| crystal | space group | system | functional | remark | result |
|---|---|---|---|---|---|
| wurtzite AlN | P63mc | Hf on Al's site next to O on N's site, charge 0, atom: Hf with 4 N at 2.03 to 2.93 Å and 1 O at 2.11 Å, part of the defect | HSE06 ΔSCF on r²SCAN geometries | such values missed their lab check, which had only other elements; the frozen core may make Hf's shifts 10 to 20% too large | Hf 4f binding energy minus that of hafnium substituting for aluminum in charge state +1 -1.34 eV |
| α-quartz SiO2 | #154 | Ge(Si)-Mg(Si) associate, spin-1/2 center with charge -1 and roughly C1 symmetry | DD-PBE0 on HSE06 geometries | HSE06, which gave the structure, may spread the hole too far | total germanium spin population -0.01 electrons; total magnesium spin population -0.01 electrons; total oxygen spin population 1.02 electrons; total silicon spin population 0.00 electrons |
| gaseous ZnMe(OtBu) | - | name: (tert-butoxo)(methyl)zinc | G0W0@ωB97X-D3(BJ)//ωB97X-D3(BJ) | - | vertical ionization energy from occupied level 1 (counted from the HOMO, degenerate levels as one) 9.4 eV |
| pristine (0001) facet of Co | - | ordered monolayer of the amine C10H6F17N (R-NH2 → RNH2*, R = 1H,1H,2H,2H-perfluorodecyl), molecules packed at 3.17 per nm², 1 to a cell | rev-vdW-DF2 | not checked against measurements; uncertain by about 0.2 μB | coating-induced spin moment change of the ferromagnetic slab -0.3 μB per molecule |
| single Mg adatom on a MoSe2 monolayer | - | - | GGA-PBEsol | the same calculation in r2SCAN+rVV10 missed its lab check on barriers | adatom migration barrier for hopping in the most favourable direction 0.091 eV |
| interstitial gallium near the interface between amorphous Al2O3 and the underlying amorphous InGaZn4O7 | - | 1.0 Å from interface 1 on the a-InGaZn4O7 side, q = +3: 5 O neighbours, q = +1: 3 O + 1 Zn neighbours | HISS | one site in one model; shallow levels aren't counted; includes a wider rearrangement of the stack; the defect moves or rebonds away from this site | charge state stable throughout the band gap of amorphous InGaZn4O7 3 e |
| monoclinic ZrO2 | - | C(O)-F(O) associate, charge 0, spin 1/2, on the O site with 4 Zr at a mean 2.21 Å and the O site with 3 Zr at a mean 2.09 Å, about C1 symmetry, nucleus: F with 3 Zr at 2.12 to 2.35 Å, part of the defect, 2.64 Å from the atom with the most spin | r²SCAN on HSE06 geometries | this charge is never the stable one; in a test radical the isotropic part was over 25% off the all-electron value | ¹⁹F isotropic hfc constant -12.6 MHz; anisotropic ¹⁹F hyperfine constant b (A∥ = a + 2b) 3.95 MHz |
| In-Zn-O in the amorphous phase (In:Zn at. ratio 1:2) | - | O atom (bonded to 1 In and 3 Zn at 1.94 to 2.11 Å), quenched, defect-free, sample ID 6 | r²SCAN with semicore states | such values missed their lab check; a learned potential made the glass | ¹⁷O NMR quadrupolar coupling parameter C_Q 1.66 MHz |
| In-Zn-O in the amorphous phase (In:Zn at. ratio 5:1) | - | Zn atom (neighbours O at 1.90, 1.92 and 1.95 Å; H at 1.74 Å; nearest metal In at 2.84 Å; 1.74 Å from the defect) at interstitial H (charge -1; as H on metal; nearest metals Zn at 1.7 Å, In at 2.2 Å, In at 2.4 Å, Zn at 3.1 Å and In at 3.1 Å) | LAK ΔSCF on r²SCAN geometries | not checked against measurements; a learned potential made the glass; usually not the lowest form at this charge; includes a lasting rearrangement of the glass; without the cell's charged background, about 0.2 eV higher per unit of positive charge | Zn 2p core-level shift (CLS) from the mean Zn binding energy in the pristine film -0.01 eV |
| β-Ga2O3 | C2/m | Tc on Ga's site, charge +2, spin 1, on the Ga site with 6 O at a mean 2.00 Å, about C1 symmetry, nucleus: Ga with 6 O at 1.91 to 2.16 Å, 3.14 Å from the atom with the most spin | HSE | the isotropic part lacks core polarization | A_iso(⁶⁹Ga) 42.3 MHz; axial hyperfine coupling constant b of ⁶⁹Ga (with A∥ = a + 2b) 1.89 MHz |
| bare TiN(100) surface | - | ordered monolayer of the thiol C6HF5S (R-SH → RS* + ½ H2, R = pentafluorophenyl), molecules packed at 3.74 per nm², 2 to a cell | rev-vdW-DF2 | - | mean number of surface anchoring bonds 2 per molecule; average adsorbate–substrate bond length d(F–Ti) 2.34 Å; average adsorbate–substrate bond length d(S–Ti) 2.44 Å |
| vapor-phase conversion of RhF6 to Rh(CH3C(O)O)F5 by protonolysis with CH3C(O)OH (byproduct HF) | - | - | transition-state theory with Eckart tunneling on r²SCAN-D4//ωB97X-D3(BJ) | the same calculation in ωB97M-V missed its lab check on rates; overstated, as the saddle lies below the reactants | log₁₀ of the rate coefficient in cm³ molecule⁻¹ s⁻¹ at 100 °C in the high-pressure limit -21.1; log₁₀ of the rate coefficient in cm³ molecule⁻¹ s⁻¹ at 200 °C in the high-pressure limit -19.3; log₁₀ of the rate coefficient in cm³ molecule⁻¹ s⁻¹ at 300 °C in the high-pressure limit -18.0; log₁₀ of the rate coefficient in cm³ molecule⁻¹ s⁻¹ at 400 °C in the high-pressure limit -17.2 |